Simulation summary

| formula | case | functional | remark | result |
|---|---|---|---|---|
| a 4-atom Ti cluster on β-Si3N4(10-10) with 4.5 NH2 and 4.5 NH per nm² | lowest form found, unreacted with the surface | HSE06+D3(BJ)//r2SCAN+rVV10 | the same calculation in r2SCAN+rVV10 missed its lab check; rests on an intact structure that is metastable against reacting with the surface | E<sub>b</sub> = (E<sub>slab</sub> + n E<sub>atom</sub> − E<sub>cluster</sub>/slab)/n 2.57 eV; fragmentation energy into adsorbed clusters of 2 and 2 atoms 2.68 eV |
| 3-atom Mn nanocluster on the Si(100)-(2×1) surface whose dimer atoms are each terminated by one H | lowest form found, including any reaction with the surface | DFT-PBEsol | the same calculation in r2SCAN+rVV10 missed its lab check; it reacts with the surface, and a lower structure may well be missing | E<sub>b</sub> = (E<sub>slab</sub> + n E<sub>atom</sub> − E<sub>cluster</sub>/slab)/n 3.15 eV |